Simulation summary

magnesium aluminate spinel, vanadium incorporated on the Al sublattice; r2SCAN with HSE06 band edges (remark: this method missed its lab check); most positive stable charge: 2 e; lower limit of the stable charge states: -1 e
orthorhombic tantalum(V) nitride, Rh_{Ta}, Wyckoff position 8f, coordinated by 6 N at 2.09 Å on average; hybrid DFT (HSE06) (remark: this charge state isn't settled); d_NN(Rh–N) at q = +2: 1.98 Å; Δr(Rh) from the lattice site, q = +2: 0.20 Å; d_NN(Rh–N) at q = -2: 2.07 Å; Δr(Rh) from the lattice site, q = -2: 0.11 Å
Ir₅₀Ti₅₀ (amorphous), quenched from the melt; DFT (PBEsol) (remark: a learned potential made the glass); shortest Ir–Ir nearest-neighbor distance: 2.55 Å; minimum Ir–Ti nearest-neighbour separation: 2.35 Å; shortest Ti–Ti nearest-neighbor distance: 2.61 Å
manganese at the Σ11 [11̄0](332) symmetrical tilt grain boundary in body-centered cubic molybdenum, substituted for Mo, areal solute concentration 4.3 atoms/nm²; LDA + Landauer transport (remark: the same calculation in r2SCAN missed its lab check on pure metals' clean boundaries; what a magnetic solute adds depends strongly on the functional; the functionals differ on the solute's moment; may not be converged; its magnetic state is unsure); ΔRA relative to the clean boundary: -0.085 fΩ m²; specific resistance (resistance × area): 0.784 fΩ m²; mean electron reflectance: 49.7 %; specific Landauer conductance (per unit area): 0.6342 ×10¹⁵ S/m²